DFT results

a-As₂Se₃, one NO molecule; PBE0-D3(BJ) on r2SCAN+rVV10 geometries (remark: not checked against measurements; a learned potential made the glass; the search can miss sites where the gas takes an electron or reacts); solution energy at the lowest site (from the free gas, negative if bound, median over 5 cells): -0.19 eV
amorphous SiOₓ with x = 1.75 (modelled as Si40O70), one triplet O2 molecule; r2SCAN+rVV10 (remark: not checked against measurements; the glass is a bond-switching model; the search can miss sites where the gas takes an electron or reacts); solution energy at the lowest site (from the free gas, negative if bound, median over 5 cells): -0.30 eV; solution energy at the lowest site with zero-point energy (from the free gas, negative if bound, median over 5 cells): -0.29 eV